Calculated properties

TPSSh predicts that a zirconium-for-yttrium substitution in YCuS₂ in P2₁/c, No. 14 (1 out of 8) has a calculated largest energy gap near the Fermi level of 1.248 eV, a calculated energy gap between occupied and unoccupied states of 0.486 eV, a M_tot per cell of 0.989 μB and a maximum spin magnetic moment on a single atom of 0.497 μB. r²SCAN gives a neutral titanium-on-tungsten antisite (next to 12 Ti and 2 W) in TiW in Pmmn, No. 59 (32-site supercell) (remark: doubtful: a label or description may not fit the structure that was computed) an average outward breathing displacement of the defect's nearest neighbours of 0.024 Å.